r²SCAN+D3(BJ) predicts that a two-dimensional crystal of TiMo2S6 [Cm] (2-layer) has a cleaving energy of 0.48 J m-2.
HSE06+D3 gives a two-dimensional crystal of HfZrTiS6 [Cm] (1 layer thick) a cleaving energy of 0.25 J m-2.
rVV10 predicts that a sheet of Mg2Ga2S2Se3 [P-3m1] (1 layer) has a cleaving energy of 0.32 J m-2.
MACE-MPA-0+D3(BJ) (machine-learned potential) gives a sheet of 6H-PbI2 [P3m1] (2 layers) a cleaving energy of 0.19 J m-2.
PET-OMAD-S+D3(BJ) (machine-learned potential) gives a two-dimensional crystal of Te2O3F2 [P-1] (1 layer thick) a cleaving energy of 0.73 J m-2.
r²SCAN+D3(BJ) gives a two-dimensional crystal of VSnS2Se2 [Pm] (1 layer thick) a cleaving energy of 0.35 J m-2.
vdW-DF2 predicts that a two-dimensional crystal of LiSnBr3 [Cmc21] (2-layer) has a cleaving energy of 0.18 J m-2.
r²SCAN+D3(BJ) predicts that a two-dimensional crystal of HgB2C8N8 [P-3m1] (2-layer) has a cleaving energy of 0.38 J m-2.
rev-vdW-DF2 predicts that a sheet of In2Ga2S3Se [Cm] (2 layers) has a cleaving energy of 0.26 J m-2.
r²SCAN+D3(BJ)-ATM predicts that a two-dimensional crystal of GaBNP [C2/m] (5-layer) has a cleaving energy of 0.41 J m-2.
HSE06+D3 predicts that a two-dimensional crystal of In5GaTeSe5 [Cm] (1 layer thick) has a cleaving energy of 0.18 J m-2.
HSE06+D3 predicts that a two-dimensional crystal of GaTeSiAs [P3m1] (3-layer) has a cleaving energy of 0.23 J m-2.
HSE06+D3 predicts that a two-dimensional crystal of BaBi2O4 [R-3m] (1 layer thick) has a cleaving energy of 0.21 J m-2.
r²SCAN+D3(BJ) predicts that a sheet of Sc4C2F3 [P-3m1] (1 layer) has a cleaving energy of 0.37 J m-2.
rVV10 gives a sheet of Hf2NbSnS8 [P2/m] (2 layers) a cleaving energy of 0.41 J m-2.
SevenNet-l3i5+D3(BJ) (machine-learned potential) predicts that a sheet of WMoSe2Te2 [C2/m] (2 layers) has a cleaving energy of 0.69 J m-2.
rVV10 predicts that a two-dimensional crystal of TiSTe [R-3m] (3-layer) has a cleaving energy of 0.42 J m-2.
r²SCAN+D3(BJ) predicts that a two-dimensional crystal of Pd2Te2SeS [P3m1] (2-layer) has a cleaving energy of 0.92 J m-2.
r²SCAN+D3(BJ) predicts that a sheet of NbW4S10 [Cm] (1 layer) has a cleaving energy of 0.49 J m-2.
r²SCAN+D3(BJ) gives a two-dimensional crystal of VMoNbS6 [Cm] (2-layer) a cleaving energy of 0.51 J m-2.
r²SCAN+D3(BJ) predicts that a two-dimensional crystal of BSe [R-3m] (4-layer) has a cleaving energy of 0.30 J m-2.
r²SCAN+D3(BJ) predicts that a two-dimensional crystal of Zr2TaSe5Te [Cm] (1 layer thick) has a cleaving energy of 0.38 J m-2.
r²SCAN+D3(BJ) predicts that a two-dimensional crystal of Hf2NbTe2 [I4/mmm] (1 layer thick) (remark: doubtful) has a cleaving energy of 0.56 J m-2.
r²SCAN+D3(BJ) gives a sheet of GeRhTe3 [R-3] (3 layers) a cleaving energy of 0.38 J m-2.
HSE06+D3 predicts that a two-dimensional crystal of HgPF6Br [P1] (2-layer) has a cleaving energy of 0.53 J m-2.
r²SCAN+D3(BJ) gives a sheet of ZrSe2Br2 [P-1] (2 layers) a cleaving energy of 0.26 J m-2.
HSE06+D3 gives a sheet of AlPSiS [P3m1] (1 layer) a cleaving energy of 0.22 J m-2.
r²SCAN+D3(BJ) gives a two-dimensional crystal of NbTe3 [Cmcm] (2-layer) a cleaving energy of 0.57 J m-2.
HSE06+D3 predicts that a two-dimensional crystal of Hf2ZrTiS8 [Pm] (1 layer thick) has a cleaving energy of 0.25 J m-2.
rev-vdW-DF2 gives a sheet of HgHI [P1] (2 layers) a cleaving energy of 0.09 J m-2.
rVV10 predicts that a two-dimensional crystal of Ga4Se3S [C2/m] (1 layer thick) has a cleaving energy of 0.31 J m-2.
vdW-DF-cx predicts that a two-dimensional crystal of WTe2 [P-6m2] (1 layer thick) has a cleaving energy of 0.40 J m-2.